- In5P2As3 in C2: SevenNet-0 (machine-learned potential) bulk modulus B$_{0}$ 47 GPa
- Al$_{2}$B$_{2}$AsBi$_{3}$ in C2: DFT-PBEsol bulk modulus B$_{0}$ 66 GPa
- YZn2 in Imma: SevenNet-0 (machine-learned potential) bulk modulus B$_{0}$ 62 GPa
- La$_{2}$RhPd in Amm2: DFT-PBEsol bulk modulus B$_{0}$ 82 GPa
- Ga$_{2}$Se$_{2}$S in Cm: DFT-PBEsol bulk modulus B$_{0}$ 22 GPa
- K4CuP2S8 in P-1: DFT-PBEsol bulk modulus B$_{0}$ 15 GPa
- ZnLaPtAu in R3m: DFT-PBEsol bulk modulus B$_{0}$ 101 GPa
- Gd$_{5}$In in P4/mmm: DFT-r2SCAN (remark: doubtful: it relaxed to a cell whose proportions differ from the given one's by over 8%) bulk modulus B$_{0}$ 42 GPa
- RbTlCuAuI$_{4}$ in C2: rev-vdW-DF2 bulk modulus B$_{0}$ 12 GPa
- LiThNTe in R$\bar{3}$m: optPBE-vdW bulk modulus B$_{0}$ 66 GPa
- Fe$_{7}$NiN$_{2}$ in I4/mmm: DFT-PBEsol bulk modulus B$_{0}$ 178 GPa
- Ti$_{8}$CuAgZn$_{2}$ in I4/mmm: PET-OMat-S (machine-learned potential) bulk modulus B$_{0}$ 106 GPa